| Formula | Symmetry | Case | Functional | Remark | Result |
|---|---|---|---|---|---|
| alpha-V2O5 | Pmmn | P substituting for O (2-fold site), 10% P | PBEsol+U | doubtful: the moment doesn't fit the electron count, so bands are partly filled on this k-mesh | net μ_spin per cell 1.75 Bohr magnetons; largest local spin magnetic moment μ_spin 0.760 Bohr magnetons |
| half-Heusler TmNiSb | - | neutral antimony antisite on the nickel site, simulation box of 24 atoms | HSE06 | doubtful | net μ_spin per cell 15.82 Bohr magnetons |
| Ca3Al3Si2TaO14 | P321 | neutral calcium vacancy, simulation box of 46 atoms | r2SCAN | - | net μ_spin per cell 2 Bohr magnetons; largest local spin magnetic moment μ_spin 0.427 Bohr magnetons |
| Cs2NaTbCl6 | Fm-3m | Se substituting for Cl, 1 in 18 | PBEsol+SOC | doubtful | net μ_spin per cell 18.79 Bohr magnetons; largest local spin magnetic moment μ_spin 5.860 Bohr magnetons; largest magnitude of the atomic orbital moment μ_L 1.272 Bohr magnetons |
| NaCl-type radium oxide | - | lanthanum substituting for radium, on 1 of 16 sublattice sites | mBJ | doubtful: the moment doesn't fit the electron count, so bands are partly filled on this k-mesh | net μ_spin per cell 0.778 Bohr magnetons; largest local spin magnetic moment μ_spin 0.021 Bohr magnetons |
| RbGaCr2O8 | C2/m | vanadium substituting for chromium, on 1 of 6 sublattice sites | r²SCAN+rVV10 | - | net μ_spin per cell 1 Bohr magnetons; largest local spin magnetic moment μ_spin 0.397 Bohr magnetons |
| chalcopyrite zinc silicon phosphide | - | sodium substituting for zinc, on 1 of 8 sublattice sites | PBEsol | - | net μ_spin per cell 0.997 Bohr magnetons; largest local spin magnetic moment μ_spin 0.091 Bohr magnetons |
| ScF3 | R-3c | neutral Sc vacancy, 32-atom cell | PBEsol | - | net μ_spin per cell 3 Bohr magnetons; largest local spin magnetic moment μ_spin 0.878 Bohr magnetons |
| tantalum tetratelluride (TaTe4) | C2/c | erbium substituting for tantalum, on 1 of 6 sublattice sites | HSE06 | - | net μ_spin per cell 3 Bohr magnetons; largest local spin magnetic moment μ_spin 2.972 Bohr magnetons |
| B1 magnesium selenide | - | chromium substituting for magnesium, on 1 of 16 sublattice sites | HSEsol | - | net μ_spin per cell 4 Bohr magnetons; largest local spin magnetic moment μ_spin 3.750 Bohr magnetons |
| Ti2GeO6 | C2/c | iron substituting for germanium, on 1 of 4 sublattice sites | PBEsol | - | net μ_spin per cell 4 Bohr magnetons; largest local spin magnetic moment μ_spin 2.754 Bohr magnetons |
| aluminum chloride (AlCl3) | R-3 | neutral chlorine vacancy, simulation box of 32 atoms | rVV10 | - | net μ_spin per cell 1 Bohr magnetons; largest local spin magnetic moment μ_spin 0.116 Bohr magnetons |
| scheelite hafnium germanate | - | copper substituting for hafnium, on 1 of 8 sublattice sites | HLE17 | - | net μ_spin per cell 3 Bohr magnetons; largest local spin magnetic moment μ_spin 0.766 Bohr magnetons |
| Ba2TeS4 | P2_1/m | chlorine substituting for sulfur (site 1 of 3), on 1 of 16 sublattice sites | r2SCAN | - | net μ_spin per cell 1 Bohr magnetons; largest local spin magnetic moment μ_spin 0.079 Bohr magnetons |
| ordered Mg0.4Zn0.6S0.8Se0.2 | Cm | neutral zinc vacancy (next to 4 S), simulation box of 30 atoms | optB88-vdW | doubtful: the moment doesn't fit the electron count, so bands are partly filled on this k-mesh | net μ_spin per cell 1.489 Bohr magnetons; largest local spin magnetic moment μ_spin 0.209 Bohr magnetons |
| Ta2VO6 | P4_2/mnm | carbon substituting for oxygen (site 1 of 2), on 1 of 24 sublattice sites | OFR2 | not the ground state | net μ_spin per cell 9.999 Bohr magnetons; largest local spin magnetic moment μ_spin 2.247 Bohr magnetons |
| SrBiO3 | R3 | nitrogen substituting for oxygen (site 1 of 2), 4.17% N-doped | LDA | - | net μ_spin per cell 1 Bohr magnetons; largest local spin magnetic moment μ_spin 0.365 Bohr magnetons |
| La2PbTiO6 | R3 | Cu substituting for Pb, 1 in 4 | EV93 | - | net μ_spin per cell 0.998 Bohr magnetons; largest local spin magnetic moment μ_spin 0.455 Bohr magnetons |
| vanadium(III) chloride (VCl3) | P-31m | neutral vanadium vacancy, simulation box of 24 atoms | MS1 | - | net μ_spin per cell 7 Bohr magnetons; largest local spin magnetic moment μ_spin 1.671 Bohr magnetons |
| zirconium silicate (ZrSiO4) | I4_1/amd | silver substituting for silicon, on 1 of 6 sublattice sites | PBEsol | - | net μ_spin per cell 0.999 Bohr magnetons; largest local spin magnetic moment μ_spin 0.241 Bohr magnetons |
| Ge2MnSe4 | R-3m | Al substituting for Mn, 1 in 4 | HSE06 | - | net μ_spin per cell 10.72 Bohr magnetons; largest local spin magnetic moment μ_spin 4.163 Bohr magnetons |
| MnZnFe4O8 | F-43m | nickel substituting for iron, on 1 of 8 sublattice sites | r²SCAN+rVV10 | - | net μ_spin per cell 46 Bohr magnetons; largest local spin magnetic moment μ_spin 4.081 Bohr magnetons |
| barium nickelate (BaNiO3) | P6_3mc | zinc substituting for nickel, on 1 of 6 sublattice sites | r2SCAN | - | net μ_spin per cell 1.999 Bohr magnetons; largest local spin magnetic moment μ_spin 0.237 Bohr magnetons |
| Co7Ge3Si | P3m1 | nickel substituting for cobalt (next to 6 Co, 2 Ge and 3 Si), on 1 of 21 sublattice sites | r²SCAN+rVV10 | doubtful | net μ_spin per cell 17.76 Bohr magnetons |